Calculated properties

compound & symmetry & case & theory & result \\
\hline
Hf₂RuZn & P4/mmm & - & HSE06 & electronic density of states near the Fermi level (within about 0.2 eV) 0.181 states/eV per atom; average Fermi velocity 5.157 10⁵ m/s \\
In₃Te₄ & R-3m & -0.75% uniaxial strain parallel to [1-100] & HSE06+D3(BJ) & electronic density of states near the Fermi level (within about 0.2 eV) 0.175 states/eV per atom; E_strained − E_unstrained 0.339 meV atom⁻¹; tension-positive uniaxial stress -0.494 GPa \\
vanadium diantimonide & I4/mcm & -3% biaxial strain parallel to (110) & SG4 & electronic density of states near the Fermi level (within about 0.2 eV) 0.741 states/eV per atom; E_strained − E_unstrained 29.60 meV atom⁻¹; mean in-plane stress σ_∥ (positive = tensile) -8.697 GPa \\
Pb4GeSn3 & Cmm2 & +2.4% uniaxial strain along [001] & PBEsol & electronic density of states near the Fermi level (within about 0.2 eV) 0.209 states/eV per atom; E_strained − E_unstrained 1.917 meV atom⁻¹; tension-positive uniaxial stress 0.629 GPa \\
V₆TaMo & P4/mmm & - & LAK & electronic density of states near the Fermi level (within about 0.2 eV) 1.570 states/eV per atom \\
TiAgB & Cmcm & +2.4% equibiaxial strain in (100), other strain components zero & TM & electronic density of states near the Fermi level (within about 0.2 eV) 0.443 states/eV per atom; E_strained − E_unstrained 15.51 meV atom⁻¹; mean in-plane stress σ_∥ (positive = tensile) 8.179 GPa \\
Zr₂TiNiSi₄ & Pm & - & rMS-RPBEl & electronic density of states near the Fermi level (within about 0.2 eV) 0.463 states/eV per atom \\
ZrTa₂N & P4/nmm & - & WC & electronic density of states near the Fermi level (within about 0.2 eV) 0.655 states/eV per atom \\